Simulation summary

a mean-field microkinetic model on RPBE//rev-vdW-DF2 (worse than guessing on published processes) run on thermal ALD of W on W(110) using WCl6 and HCHO, doses: 10 Pa for 2 s then 100 Pa for 10 s, with 5 s purges (remark: this model missed its lab check; saturation is unsure, as dense layers rebuild the surface; no growth of W, with solid WCl2 favoured; that may be false, as this functional puts deposition too far uphill) finished: net growth per cycle (GPC) of W at 100 °C = 0.00 atoms/nm²